* TiAl (space group P4/mmm), interstitial He, under 1 bar of He, if no compound forms: RPBE on rescaled r2SCAN geometries (remark: not checked against measurements; run without spin, though r2SCAN would give the crystal moments) log10 of the solubility in He atoms per host atom (100 °C) -54.9, log10 of the solubility in He atoms per host atom (400 °C) -33.2, log10 of the solubility in He atoms per host atom (800 °C) -23.1